DFT results

r²SCAN+rVV10 run on MnNi6GeTe (Amm2) (remark: the magnetic order is undecided) finished: largest atomic moment = 3.54 μB, magnetisation = 0.00 T, size of the spin polarisation at Fermi level = 0.0 %, lead of parallel spins over the best other order = -1 meV per magnetic atom
r²SCAN+U+rVV10 run on Na2CrO3 (Fddd) finished: largest atomic moment = 1.72 μB, magnetisation = 0.00 T, lead of parallel spins over the best other order = -10 meV per magnetic atom
r2SCAN run on NiMo2O7 (P2_1) finished: largest atomic moment = 1.58 μB, magnetisation = 0.00 T, lead of parallel spins over the best other order = -1 meV per magnetic atom
PBE run on Y3MnAl3Ge2 (P-62m) finished: largest atomic moment = 2.51 μB, magnetisation = 0.00 T, size of the spin polarisation at Fermi level = 0.0 %, lead of parallel spins over the best other order = -106 meV per magnetic atom
r2SCAN run on MnNiGa2 (I4/mmm) finished: largest atomic moment = 3.41 μB, magnetisation = 0.00 T, size of the spin polarisation at Fermi level = 0.0 %, lead of parallel spins over the best other order = -165 meV per magnetic atom
r²SCAN+U run on Cu3Mn3O8 (Imm2) finished: largest atomic moment = 3.88 μB, magnetisation = 0.64 T, size of the spin polarisation at Fermi level = 100 %, lead of parallel spins over the best other order = 36 meV per magnetic atom
r2SCAN run on Na2CuPd2O4 (Cm) (remark: the magnetic order is undecided) finished: largest atomic moment = 0.61 μB, magnetisation = 0.11 T, lead of parallel spins over the best other order = 0.0 meV per magnetic atom
r²SCAN+rVV10 run on GdCuGa3 (I4mm) (remark: the magnetic order is undecided) finished: largest atomic moment = 7.09 μB, magnetisation = 0.94 T, size of the spin polarisation at Fermi level = 16 %, lead of parallel spins over the best other order = 2 meV per magnetic atom
r2SCAN run on Rb2Cu3O4 (R-3m) (remark: the magnetic order is undecided) finished: largest atomic moment = 0.57 μB, magnetisation = 0.23 T, lead of parallel spins over the best other order = 0.0 meV per magnetic atom
r²SCAN+U+rVV10 run on Ba3Sr4V2O11 (I4/mmm) finished: largest atomic moment = 0.76 μB, magnetisation = 0.00 T, lead of parallel spins over the best other order = -68.3 meV per magnetic atom
r2SCAN run on Ba2CuIrO6 (I4/mmm) finished: largest atomic moment = 1.10 μB, magnetisation = 0.00 T, lead of parallel spins over the best other order = -12.9 meV per magnetic atom
r2SCAN run on K7Ni4S2Cl6 (Cmmm) (remark: the magnetic order is undecided) finished: largest atomic moment = 0.67 μB, magnetisation = 0.06 T, size of the spin polarisation at Fermi level = 33 %, lead of parallel spins over the best other order = 0.0 meV per magnetic atom
r²SCAN+U run on Li3Ni8Si4O20 (P-1) (remark: the magnetic order is undecided) finished: largest atomic moment = 1.68 μB, magnetisation = 0.40 T, size of the spin polarisation at Fermi level = 100 %, lead of parallel spins over the best other order = 3 meV per magnetic atom
PBE run on UMgSn (P4/nmm) finished: largest atomic moment = 2.75 μB, magnetisation = 0.56 T, size of the spin polarisation at Fermi level = 66 %, lead of parallel spins over the best other order = 42 meV per magnetic atom
r2SCAN run on CsFe2As2 (I4/mmm) finished: largest atomic moment = 2.97 μB, magnetisation = 0.00 T, lead of parallel spins over the best other order = -417 meV per magnetic atom
r2SCAN run on Na2NiFeO4 (P2/c) (remark: the magnetic order is undecided) finished: largest atomic moment = 3.88 μB, magnetisation = 0.00 T, lead of parallel spins over the best other order = -20 meV per magnetic atom